Calculated properties

- C12H12AgNO3S (P21): r²SCAN+rVV10 splitting of the top two valence bands 0.04 eV
- Tl2HgBr4 (C2/m): r²SCAN+rVV10 splitting of the top two valence bands 0.15 eV
- K3La2BiS6 (C2/m): r²SCAN+rVV10 splitting of the top two valence bands 0.19 eV
- α-NaAlO2 (R-3m): r²SCAN splitting of the top two valence bands 0.00 eV
- C7H2NBr3 (P21/m): r²SCAN+rVV10 splitting of the top two valence bands 0.00 eV
- AgCoS2 (R3m): r²SCAN splitting of the top two valence bands 0.00 eV
- Na3AlH6 (Fm-3m): r²SCAN splitting of the top two valence bands 1.52 eV
- CsKCN2 (Cm): r²SCAN splitting of the top two valence bands 0.11 eV
- C14H14F3NO3 (P-1): r²SCAN+rVV10 splitting of the top two valence bands 0.13 eV
- Li2TlIO6 (R3): r²SCAN splitting of the top two valence bands 0.06 eV
- C15H12O2 (P21): r²SCAN+rVV10 splitting of the top two valence bands 0.00 eV
- Cu2ScInO4 (P-3m1): r²SCAN splitting of the top two valence bands 0.00 eV
- TlLaP2Se6 (P21/c): r²SCAN+rVV10 splitting of the top two valence bands 0.00 eV
- LaBS3 (P21/m): r²SCAN splitting of the top two valence bands 0.24 eV
- C16H20N10O4S2Zn (P-1): r²SCAN+rVV10 splitting of the top two valence bands 0.00 eV
- Ba4Sb2O (P21/m): r²SCAN+rVV10 splitting of the top two valence bands 0.01 eV
- TlP2 (P21/c): r²SCAN+rVV10 splitting of the top two valence bands 0.16 eV
- K2Li2HfSe4 (C2/m): r²SCAN splitting of the top two valence bands 0.09 eV
- Ca7GeN6 (Pbcn): r²SCAN splitting of the top two valence bands 0.00 eV
- BaSrHfZrO6 (P21): r²SCAN splitting of the top two valence bands 0.00 eV
- Sr7Br2Cl12 (P-6): r²SCAN+rVV10 splitting of the top two valence bands 0.00 eV
- Ca3Se2S (Immm): r²SCAN+rVV10 splitting of the top two valence bands 0.00 eV
- C8H14MgN4O8 (P21/c): r²SCAN+rVV10 splitting of the top two valence bands 0.00 eV
- C12H13ClO4 (P-1): r²SCAN+rVV10 splitting of the top two valence bands 0.01 eV
- SrPt(PO4)2 (C2/c): r²SCAN splitting of the top two valence bands 0.29 eV
- C2H6O2N4 (P21/c): r²SCAN+rVV10 splitting of the top two valence bands 0.00 eV
- Sr3GaHO4 (I4/mcm): r²SCAN splitting of the top two valence bands 0.31 eV
- MgGaAlTe2Se2 (C2): r²SCAN+rVV10 splitting of the top two valence bands 0.22 eV
- RbTaOCl4 (C2): r²SCAN+rVV10 splitting of the top two valence bands 0.03 eV
- SeS2 (C2): r²SCAN+rVV10 splitting of the top two valence bands 0.74 eV
- KLiTlF5 (C2/c): r²SCAN splitting of the top two valence bands 0.00 eV
- ordered Cd0.75Zn0.25Cl2 (R-3m): r²SCAN+rVV10 splitting of the top two valence bands 0.00 eV